{"compound": "BiGa2Te4", "space_group": "I4/m", "method": "r²SCAN+rVV10", "distance to the next valence band of its spin [eV]": 0.06}
{"compound": "KBa2USe5 (potassium barium uranium selenide)", "space_group": "Immm", "method": "r²SCAN+rVV10", "distance to the next valence band of its spin [eV]": 0.26}
{"compound": "Cu2FeAsO6", "space_group": "P1", "method": "r²SCAN+U", "distance to the next valence band of its spin [eV]": 0.14}
{"compound": "Sr2La2MgMnO8", "space_group": "C2/m", "method": "r²SCAN+U", "distance to the next valence band of its spin [eV]": 0.07}
{"compound": "Zn2V3O8 (zinc vanadium oxide)", "space_group": "P-1", "method": "r²SCAN+U", "distance to the next valence band of its spin [eV]": 0.05}
{"compound": "KAgMnCl4 (potassium silver manganese chloride)", "space_group": "P21/m", "method": "r²SCAN+U+rVV10", "distance to the next valence band of its spin [eV]": 0.16}
{"compound": "CeSeBr", "space_group": "P21/c", "method": "r²SCAN+rVV10", "distance to the next valence band of its spin [eV]": 0.00, "distance to the valence top of the other spin [eV]": 1.15}
{"compound": "Ra2LuRuO6 (radium lutetium ruthenium oxide)", "space_group": "Fm-3m", "method": "DFT (r2SCAN)", "distance to the next valence band of its spin [eV]": 0.00}
{"compound": "K3LiRhO4 (potassium lithium rhodium oxide)", "space_group": "C2/c", "method": "DFT (r2SCAN)", "distance to the next valence band of its spin [eV]": 0.00}
{"compound": "Ba3Mn2IrO9 (barium manganese iridium oxide)", "space_group": "R-3m", "method": "r²SCAN+U", "distance to the next valence band of its spin [eV]": 0.00}
{"compound": "SrAgZnF6 (strontium silver zinc fluoride)", "space_group": "C2/c", "method": "DFT (r2SCAN)", "distance to the next valence band of its spin [eV]": 0.17}
{"compound": "NpCl4F", "space_group": "I4/m", "method": "r²SCAN+rVV10", "distance to the next valence band of its spin [eV]": 0.30}